Calculated properties

| formula | symmetry | system | functional | result |
|---|---|---|---|---|
| Hf₂SnS₄TeSe | Cm | sheared by +3.38% between the [100] and [010] axes | rVV10 | lowest zone-centre optic mode frequency (negative when imaginary) 37.91 cm⁻¹ |
| ordered Cd₀.₅Hg₀.₅S | P3m1 | biaxially strained by +2.4% in the (0001) plane, cell otherwise fixed | DFT-LDA | strain energy E_s 11.80 meV atom⁻¹; average in-plane normal stress (+ tensile, − compressive) 3.289 GPa |